Calculated properties

Task: estimate the r²SCAN result for Ni5Pd in Cmmm.
Answer: shear modulus 92 GPa and Young's modulus 240 GPa

Q: What does r²SCAN give for MnFe2Co3 in P-3m1?
A: The shear modulus is 127 GPa and the Young's modulus is 315 GPa.

Task: estimate the r²SCAN result for Ca2Zn15Ga2 in R-3m.
Answer: shear modulus 53 GPa and Young's modulus 131 GPa

Q: What does r²SCAN give for Zr2Te in Pnma?
A: The shear modulus is 53 GPa and the Young's modulus is 138 GPa.

Q: What does r2SCAN+rVV10 give for Ba8As5Cl in I-4?
A: The shear modulus is 19 GPa and the Young's modulus is 48 GPa.

Q: What does r²SCAN give for CaTa2O6 in Pnma?
A: The shear modulus is 85 GPa and the Young's modulus is 213 GPa.

Q: What does r2SCAN+rVV10 give for Tb10Si3Sb3 in P-62m?
A: The shear modulus is 48 GPa and the Young's modulus is 120 GPa.

Task: estimate the r²SCAN result for B2 ScCd in Pm-3m.
Answer: shear modulus 37 GPa and Young's modulus 96 GPa

Task: estimate the r2SCAN+rVV10 result for CsPI3 in P21/c.
Answer: shear modulus 5 GPa and Young's modulus 13 GPa

Q: What does r²SCAN give for Ag2ZnGa in Pmm2?
A: The shear modulus is 17 GPa and the Young's modulus is 48 GPa.

Q: What does r²SCAN give for Y2CoSn6 in Cmmm?
A: The shear modulus is 44 GPa and the Young's modulus is 110 GPa.

Q: What does r2SCAN+rVV10 give for Pd5SnSe2 in I4/mmm?
A: The shear modulus is 36 GPa and the Young's modulus is 90 GPa.

Q: What does r²SCAN give for Pb2La2O7 in Fd-3m?
A: The shear modulus is 68 GPa and the Young's modulus is 176 GPa.

Q: What does r²SCAN give for TiMoAl6 in P4/mmm?
A: The shear modulus is 106 GPa and the Young's modulus is 251 GPa.

Task: estimate the r2SCAN+rVV10 result for InSnSb in P3m1.
Answer: shear modulus 24 GPa and Young's modulus 62 GPa

Q: What does r²SCAN give for Ba6La2In4O15 in Cc?
A: The shear modulus is 32 GPa and the Young's modulus is 84 GPa.

Q: What does r2SCAN+U give for dolomite-type MnSn(BO3)2?
A: The shear modulus is 73 GPa and the Young's modulus is 189 GPa.

Task: estimate the r²SCAN result for Y3Cu9Al2 in Immm.
Answer: shear modulus 39 GPa and Young's modulus 104 GPa

Task: estimate the r2SCAN+rVV10 result for Ag32RhSn7Se32 in Cm.
Answer: shear modulus 11 GPa and Young's modulus 29 GPa

Q: What does r²SCAN give for Sc4ZrV23Ge24 in C2?
A: The shear modulus is 102 GPa and the Young's modulus is 247 GPa.

Q: What does r2SCAN+rVV10 give for Cd3In2Se6 in P3m1?
A: The shear modulus is 12 GPa and the Young's modulus is 34 GPa.

Task: estimate the r²SCAN result for Re2RhPt8 in C2/m.
Answer: shear modulus 119 GPa and Young's modulus 314 GPa

Task: estimate the r2SCAN+rVV10 result for Sc3As2Se in Immm.
Answer: shear modulus 64 GPa and Young's modulus 157 GPa

Q: What does r²SCAN give for SrLa2WO7 in P21/c?
A: The shear modulus is 53 GPa and the Young's modulus is 137 GPa.

Task: estimate the r2SCAN+rVV10 result for CaNi7C32O32 in R3.
Answer: shear modulus 4 GPa and Young's modulus 10 GPa

Q: What does r²SCAN give for MnCo5Al4 in R-3m?
A: The shear modulus is 115 GPa and the Young's modulus is 288 GPa.

Task: estimate the r²SCAN result for La2MgO2Se2 in Ibam.
Answer: shear modulus 31 GPa and Young's modulus 79 GPa

Task: estimate the r2SCAN+rVV10 result for Hg8Cd7RhTe8Se8 in P1.
Answer: shear modulus 14 GPa and Young's modulus 37 GPa

Task: estimate the r²SCAN result for Rb2Zn5As4 in Cmcm.
Answer: shear modulus 32 GPa and Young's modulus 79 GPa

Q: What does r²SCAN give for Mg2Ag5Al in Pbam?
A: The shear modulus is 28 GPa and the Young's modulus is 76 GPa.

Task: estimate the r2SCAN+rVV10 result for Zr2AuSb3 in P-4m2.
Answer: shear modulus 24 GPa and Young's modulus 66 GPa

Task: estimate the r²SCAN result for RbNaTe5 in Cm.
Answer: shear modulus 6 GPa and Young's modulus 15 GPa